fluorosilicate glass (SiOF) with 7% F (modelled as Si36F8O68), reaction Si-F + HBr → Si-Br + HF of one molecule with one Si-F bond, at one 1.58 Å bond picked as typical, with the attacked Si bonded to F at 1.58, O at 1.60, O at 1.62 and O at 1.62 Å, and the leaving F to 1 Si by PBE0-D3(BJ) on r2SCAN+rVV10 geometries (remark: barely checked against measurements; the glass is a bond-switching model; probably about 0.2 eV too low, to judge by coupled cluster on molecules) → transition-state energy (relative to the free gas and the empty glass) 1.70 eV, activation barrier (from the molecule's lowest state beside the bond) 2.11 eV
clean (100)-oriented TiN surface, reaction MoO2Cl2 → MoO2Cl* + Cl* at a full inhibitor layer of acetylacetone (enol) (bound by Hacac → C5H7O2* + ½ H2; 3.4 per nm²), 1.78 nm² cell by r2SCAN+rVV10 (remark: not checked against measurements) → transition-state energy (relative to the separated reactants) 0.13 eV, shift of the transition-state energy by the inhibitor (inhibited less uninhibited surface, each at its best site) 4.08 eV, reaction energy (from the separated reactants to the adsorbed products) -1.07 eV
amorphous Al2O3 with 7.2 OH per nm², reaction O-H* + Ru(EtCp)2 → O-Ru(EtCp)* + EtCpH (Ru(EtCp)2 = bis(ethylcyclopentadienyl)ruthenium) at a full inhibitor layer of aniline (bound by aniline + OH* → C6H6N* + H2O; 4.5 per nm²), less one molecule per cell,, 1.11 nm² cell by ωB97M-V//r2SCAN+rVV10 (remark: not checked against measurements; a surface atom is drawn up, over an unknown barrier; from a constrained structure, not a true saddle; one patch of a glass that a learned potential made; the slab has a lower form) → transition-state energy (relative to the separated reactants) 4.08 eV, shift of the transition-state energy by the inhibitor (inhibited less uninhibited surface, each at its best site) 3.05 eV
clean W(110) surface, reaction HfCl4 → HfCl3* + Cl* at a full inhibitor layer of bis(dimethylamino)dimethylsilane (bound by SiMe2(NMe2)2 → SiC4H12N* + C2H6N*; 1.3 per nm²), 1.48 nm² cell by optB88-vdW//r2SCAN+rVV10 (remark: not checked against measurements; the inhibitors move aside, over an unknown barrier; the top may be a constrained point on the way into the layer) → transition-state energy (relative to the separated reactants) -0.30 eV, shift of the transition-state energy by the inhibitor (inhibited less uninhibited surface, each at its best site) 2.15 eV
amorphous Si$_{28}$B$_6$P$_4$O$_{75}$ (BPSG, 3 B : 2 P : 14 Si), reaction B-O + NH3 → B-NH2 + H-O of one molecule with one B-O bond, mean over 3 typical bonds by r2SCAN on r2SCAN+rVV10 geometries (remark: barely checked against measurements; the glass is a bond-switching model; probably about 0.2 eV too low, to judge by coupled cluster on molecules) → transition-state energy (relative to the free gas and the empty glass) 1.20 eV
a-HfO$_2$ with an OH site density of 6.7 sites/nm², reaction Hf(NMe2)4 → HfC8H24N4(H)* (in which the surface's O-H bond parts, with what it took from the surface in brackets; Hf(NMe2)4 = tetrakis(dimethylamido)hafnium) at a full inhibitor layer of chlorotrimethylsilane (bound by SiMe3Cl + H* → SiC3H9* + HCl; 2.5 per nm²), 1.19 nm² cell by ωB97M-V//r2SCAN+rVV10 (remark: not checked against measurements; one patch of a glass that a learned potential made) → transition-state energy (relative to the separated reactants) -0.51 eV, activation barrier (from the adsorbed state) 0.55 eV, shift of the transition-state energy by the inhibitor (inhibited less uninhibited surface, each at its best site) 2.13 eV
amorphous SiO2 with 4.1 OH per nm², reaction O-[C3H9Si]* + RuCpEt(CO)2 → O-Ru(C5H5)(CO)2* + [C3H9Si]Et (RuCpEt(CO)2 = dicarbonyl(cyclopentadienyl)(ethyl)ruthenium) at a full inhibitor layer of (dimethylamino)trimethylsilane (bound by SiMe3(NMe2) + H* → SiC3H9* + C2H7N; 2.8 per nm²), 1.45 nm² cell by rev-vdW-DF2//r2SCAN+rVV10 (remark: not checked against measurements; from a constrained structure, not a true saddle; one patch of a glass that a learned potential made; the slab has a lower form) → transition-state energy (relative to the separated reactants) 3.52 eV, activation barrier (from the adsorbed state) 4.01 eV
amorphous Si$_3$N$_4$ with surface densities of 4.3 NH$_2$ and 4.3 NH per nm², reaction N-H* + MoCl5 → N-MoCl4* + HCl at a full inhibitor layer of trichloro(propyl)silane (bound by Si(nPr)Cl3 + H* → SiC3H7Cl2* + HCl; 2.6 per nm²), less one molecule per cell,, 1.16 nm² cell by HSE06-D3(BJ)//r2SCAN+rVV10 (remark: not checked against measurements; from a constrained structure, not a true saddle; its edge-sharing tetrahedra may be unusually reactive; one patch of a glass that a learned potential made; the slab has a lower form) → transition-state energy (relative to the separated reactants) 0.13 eV, activation barrier (from the adsorbed state) 1.12 eV, shift of the transition-state energy by the inhibitor (inhibited less uninhibited surface, each at its best site) 1.40 eV
bare Cu(111), reaction Ru(EtCp)2 → Ru(EtCp)* + EtCp* (Ru(EtCp)2 = bis(ethylcyclopentadienyl)ruthenium) at a full inhibitor layer of aniline (bound by aniline → C6H6N* + ½ H2; 5.4 per nm²), 1.48 nm² cell by rev-vdW-DF2//r2SCAN+rVV10 (remark: not checked against measurements; a surface atom is drawn up, over an unknown barrier; from a constrained structure, not a true saddle) → transition-state energy (relative to the separated reactants) 3.24 eV, activation barrier (from the adsorbed state) 3.66 eV, shift of the transition-state energy by the inhibitor (inhibited less uninhibited surface, each at its best site) 3.14 eV
clean Co(0001) surface, reaction MoOCl4 → MoOCl3* + Cl*, 0.84 nm² cell by rev-vdW-DF2//r2SCAN+rVV10 (remark: r2SCAN+rVV10 missed its lab check on barriers; a lower path may exist; its electronic state is in doubt) → transition-state energy (relative to the separated reactants) -3.27 eV
Mo(110)-(2×1)-O (0.5 ML, threefold hollow sites), reaction Hf(NMe2)4 → C8H23HfN4* + H* (by C-H scission, on the surface's metal atoms; Hf(NMe2)4 = tetrakis(dimethylamido)hafnium), 1.12 nm² cell by optB88-vdW//r2SCAN+rVV10 (remark: r2SCAN+rVV10 missed its lab check on barriers; a lower path may exist; crowded by its periodic images; other bonds change too) → transition-state energy (relative to the separated reactants) -2.23 eV
clean Ru(0001) surface, reaction [CHO2]* + HfCp(NMe2)3 → NMe2* + [CHO2]Hf(C5H5)(NMe2)2* (HfCp(NMe2)3 = (cyclopentadienyl)tris(dimethylamido)hafnium) at a full inhibitor layer of HCOOH (bound by HCOOH → CHO2* + ½ H2; 7.6 per nm²), less one molecule per cell,, 1.57 nm² cell by optB88-vdW//r2SCAN+rVV10 (remark: not checked against measurements) → transition-state energy (relative to the separated reactants) 1.34 eV, activation barrier (from the adsorbed state) 2.54 eV, reaction energy (from the separated reactants to the adsorbed products) -0.70 eV
hydroxylated monoclinic ZrO2(-111), with 4.5 bridging OH per nm², reaction Zr(NMe2)4 → Zr(NMe2)3* + NMe2* (with further changes of bonds; Zr(NMe2)4 = tetrakis(dimethylamido)zirconium), 1.33 nm² cell by r2SCAN+rVV10 (remark: this method missed its lab check on barriers; a lower path may exist) → transition-state energy (relative to the separated reactants) -1.64 eV
a-TiO$_2$ with an OH site density of 4.1 sites/nm², reaction [C4H9S]* + MoCl5 → Cl* + [C4H9S]MoCl4 at a full inhibitor layer of butanethiol (bound by BuSH + OH* → C4H9S* + H2O; 2.7 per nm²), less one molecule per cell,, 1.46 nm² cell by HSE06-D3(BJ)//r2SCAN+rVV10 (remark: not checked against measurements; from a constrained structure, not a true saddle; one patch of a glass that a learned potential made; the products lie above the transition state) → transition-state energy (relative to the separated reactants) -1.57 eV
a-Ta$_2$O$_5$ with an OH site density of 4.7 sites/nm², reaction [C5H7O2]* + HfCl4 → Cl* + [C5H7O2]HfCl3* at a full inhibitor layer of acetylacetone (enol) (bound by Hacac + OH* → C5H7O2* + H2O; 3.1 per nm²), less one molecule per cell,, 1.27 nm² cell by ωB97M-V//r2SCAN+rVV10 (remark: not checked against measurements; a higher saddle may lie on the way; from a constrained structure, not a true saddle; one patch of a glass that a learned potential made; the slab has a lower form) → transition-state energy (relative to the separated reactants) -1.07 eV, activation barrier (from the adsorbed state) 1.64 eV
clean (001) surface of C54-TiSi$_2$, reaction MoO2Cl2 → MoO2Cl* + Cl* at a full inhibitor layer of ethanol (bound by EtOH → C2H5O* + H*; 5.1 per nm²), less one molecule per cell,, 1.57 nm² cell by optB88-vdW//r2SCAN+rVV10 (remark: not checked against measurements; an unconfirmed saddle; other bonds change too; the inhibitors move aside, over an unknown barrier; the slab has a lower form) → transition-state energy (relative to the separated reactants) -1.10 eV, activation barrier (from the adsorbed state) 0.77 eV
hydrogenated a-C containing 36 atom % H (C$_{96}$H$_{54}$ supercell), reaction C=C + HF → C(F)-CH of one molecule with one C=C bond, mean over 3 typical bonds by r2SCAN+rVV10 (remark: barely checked against measurements; the glass is a bond-switching model; probably about 0.2 eV too low, to judge by coupled cluster on molecules) → transition-state energy (relative to the free gas and the empty glass) 1.74 eV, activation barrier (from the molecule's lowest state beside the bond) 1.74 eV